Q: What does PET-OMAD-S (machine-learned potential) give for TiRuAuSn (I-4m2)?
A: The compression modulus is 173 GPa.

Task: estimate the GGA-PBEsol result for monoclinic CSi₄ (C2/m).
Answer: compression modulus 119 GPa